According to WC, the (11-20) surface of Sn3Ge4C (space group P3m1) (10.1 Å film) (remark: doubtful: it includes the strain energy of another functional's geometry) has a specific surface energy of 0.61 J/m². According to HSE, the (001) facet of Be1 Cs1 F3 (space group P212121, No. 19) (19.4 Å film) (remark: doubtful: it includes the strain energy of another functional's geometry) has a specific surface energy of 0.11 J/m². At the HSE level, the (001) facet of Br6 Hg3 Se2 Zr1 (space group P21/c, No. 14) (6.8 Å film) shows a specific surface energy of 0.16 J/m². According to HSE, the (001) facet of Nb1 Sn2 (space group I4/mmm, No. 139) (4.6 Å film) (remark: doubtful: it includes the strain energy of another functional's geometry) has a specific surface energy of 1.13 J/m².